We ran DFT (r2SCAN) on V₄AuGaN₂ (space group P6̄m2) and found that its plasma frequency is 3.28 eV, its rms Fermi velocity is 3.13 ×10⁵ m/s, its resistivity times mean free path is 14.7 ×10⁻¹⁶ Ω m², its lowest plasma frequency is 1.98 eV, its highest plasma frequency is 3.76 eV and its resistivity times mean free path along best axis is 11.3 ×10⁻¹⁶ Ω m².
We ran DFT (r2SCAN) on Eu₃Ga₄Ge₆ (space group C2/m) and found that its electrons per atom (filled shells, Eu 5d) is 1.6, its band centre from the Fermi level (filled shells, Eu 5d) is -3.93 eV, its electrons per atom (filled shells, Eu 4f) is 6.9, its band centre from the Fermi level (filled shells, Eu 4f) is -0.42 eV, its electrons per atom (filled shells, Ga 4s) is 1.0 and its band centre from the Fermi level (filled shells, Ga 4s) is -7.15 eV.
We ran r²SCAN+U on LiCaMnF₆ (space group C2/c) and found that its electron effective mass is 27.00 m_e.
We ran r²SCAN+U on antifluorite Li₅FeO₄ and found that its electrons per atom (filled shells, Fe 3d) is 5.8, its band centre from the valence band top (filled shells, Fe 3d) is -4.81 eV, its electrons per atom (filled shells, O 2p) is 5.4 and its band centre from the valence band top (filled shells, O 2p) is -1.95 eV.
We ran r²SCAN+rVV10 on CsRbHgCl₄ (space group P2₁/m) and found that its volume is 33 Å³/atom.
When Cu₂MgSiTe₄ (space group I4̄2m) is calculated with r²SCAN+rVV10, the electron density of states mass is 0.60 m_e, the effective density of conduction states at 300 K is 1.2e+19 per cm³, the distance to the next conduction band is 0.41 eV, the hole mass is 0.53 m_e, the hole density of states mass is 1.5 m_e and the effective density of valence states at 300 K is 4.5e+19 per cm³.
We ran r²SCAN+rVV10 on Sn₅SbTe₄ (space group I4/mmm) and found that its electrons per atom (filled shells, Sn 5s) is 1.8, its band centre from the Fermi level (filled shells, Sn 5s) is -6.41 eV, its electrons per atom (filled shells, Sn 5p) is 2.1, its electrons per atom (filled shells, Sb 5s) is 1.7, its band centre from the Fermi level (filled shells, Sb 5s) is -9.11 eV and its electrons per atom (filled shells, Sb 5p) is 3.4.
When Ba₂TeSe₂ (space group I4/mmm) is calculated with r²SCAN+rVV10, the nearest neighbours (Te–Se) is 2.84 Å and the nearest neighbours (Ba–Se) is 3.26 Å.
We ran DFT (r2SCAN) on ZnInGaSe₂S₂ (space group P1) and found that its electron effective mass is 0.21 m_e.
When La₈Ga₂Ge (space group C2/m) is calculated with DFT (r2SCAN), the colour CIELAB (L*) is 83, the colour CIELAB (a*) is -1, the colour CIELAB (b*) is 1 and the colour CIELAB (C*) is 1.
When Sc₄MgRhCu₂ (space group R3̄m) is calculated with DFT (r2SCAN), the plasma frequency is 4.09 eV, the rms Fermi velocity is 3.97 ×10⁵ m/s, the resistivity times mean free path is 12.4 ×10⁻¹⁶ Ω m², the lowest plasma frequency is 3.61 eV, the highest plasma frequency is 4.32 eV and the resistivity times mean free path along best axis is 11.1 ×10⁻¹⁶ Ω m².
When CH3N5 (space group P212121) is calculated with hybrid DFT (HSE06), the computed band gap is 4.9 eV.
We ran hybrid DFT (HSE06) on Na₂NiVS₄ (space group P1̄) and found that its computed band gap is 1.9 eV.
When RbMgFeF₆ (space group Imma) is calculated with r²SCAN+U, the volume is 15 Å³/atom.
We ran DFT (r2SCAN) on Pd2Au3Bi4 (space group C2/m) and found that its field gradient Vzz (Pd) is -3.63 ×10²¹ V/m², its field gradient's asymmetry (Pd) is 0.50, its quadrupole coupling size (Pd) is 57.9 MHz and its highest NQR line (Pd) is 16.6 MHz.
When LaSbSe (space group Imm2) is calculated with r²SCAN+rVV10, the states at the Fermi level per eV per atom of its element (La 5d) is 0.013, the states at the Fermi level per eV per atom of its element (La 4f) is 0.011, the states at the Fermi level per eV per atom of its element (Sb 5s) is 0.020, the states at the Fermi level per eV per atom of its element (Sb 5p) is 0.11 and the states at the Fermi level per eV per atom of its element (Se 4p) is 0.008.
We ran r²SCAN+rVV10 on Yb₃SbBr₃ (space group Pm3̄m) and found that its mean Bader charge (Yb) is 1.45 e, its mean Bader charge (Sb) is -1.87 e and its mean Bader charge (Br) is -0.83 e.
When Mg₄AgGa₃ (space group Pmma) is calculated with DFT (r2SCAN), the formation energy is -0.1 eV/atom.
When MoNiRu (space group P21/m) is calculated with DFT (r2SCAN), the mean Bader charge (Mo) is 0.65 e, the mean Bader charge (Ni) is -0.23 e and the mean Bader charge (Ru) is -0.42 e.
We ran DFT (r2SCAN) on Ca₂Cu₇Zn (space group P4̄m2) and found that its volume is 16 Å³/atom.
When K2PbTe3O12 (space group R-3m) is calculated with r²SCAN + SOC, the valence spin splitting is 0.00 meV, the valence spin splitting coefficient α is 0.00 eV Å, the conduction spin splitting is 0.00 meV and the conduction spin splitting coefficient α is 0.00 eV Å.
When monoclinic sodium hexafluoroscandate is calculated with r²SCAN shifted to the HSE06 gap, the refractive index at long wavelengths is 1.40, the electronic permittivity is 1.97, the refractive index at 589 nm is 1.41, the birefringence at long wavelengths is 0.006, the birefringence at 589 nm is 0.007 and the Abbe number is 84. Measurements on it find a refractive index of 1.368 (β, at 589 nm, in the basal plane).
We ran hybrid DFT (HSE06) on Bi₂CuFeO₆ (space group R3) and found that its computed band gap is 1.3 eV.
When Hf₂ON₂ (space group P1) is calculated with DFT (r2SCAN), the gap slope with pressure is -5.6 meV/GPa, the computed gap slope with log volume is 1.26 eV, the computed least direct gap slope with log volume is 1.00 eV and the hydrostatic bulk modulus is 225 GPa.
When NiPt (space group I4/mmm) is calculated with DFT (r2SCAN), the interband ε2 (3 eV) is 11 and the interband ε2 (5 eV) is 5.1.
When Th₂CuAuAl₆ (space group P4mm) is calculated with DFT (r2SCAN), the computed band gap with spin-orbit coupling is 0.00 eV.
When HgCrO4 (space group P21/c) is calculated with DFT (r2SCAN), the gap slope with pressure is -147 meV/GPa, the computed gap slope with log volume is 3.99 eV, the computed least direct gap slope with log volume is 3.98 eV and the hydrostatic bulk modulus is 27.2 GPa.
We ran DFT (r2SCAN) on Sr4ZnRe2O12 (space group R-3m) and found that its field gradient Vzz (Zn) is 0.165 ×10²¹ V/m², its field gradient's asymmetry (Zn) is 0.00, its quadrupole coupling size (Zn) is 0.485 MHz, its highest NQR line (Zn) is 0.146 MHz, its field gradient Vzz (Re) is 4.34 ×10²¹ V/m² and its field gradient's asymmetry (Re) is 0.00.
We ran DFT (r2SCAN) on Na₄Sc₃PuS₈ (space group R3̄m) and found that its effective density of valence states at 300 K is 3.4e+20 per cm³, its distance to the next valence band of its spin is 0.00 eV and its distance to the valence top of the other spin is 1.44 eV.
When Ca₃Zn₄P₂ (space group P6̄2m) is calculated with DFT (r2SCAN), the formation energy is -0.7 eV/atom.
When the 57Fe Mössbauer spectrum of Pa2FePt3Si4 (space group P-4m2) is calculated with DFT (r2SCAN), the isomer shift against α-iron (Fe) is 0.30 mm/s, the quadrupole splitting (Fe) is -0.38 mm/s, the field gradient Vzz (Fe) is -2.29 ×10²¹ V/m², the field gradient's asymmetry (Fe) is 0.00 and the spin moment in atomic sphere (Fe) is 1.93 μB.
When CaLa2Te4 (space group P2/m) is calculated with r²SCAN+rVV10, the mean Bader charge (Ca) is 1.48 e, the mean Bader charge (La) is 1.74 e and the mean Bader charge (Te) is -1.24 e.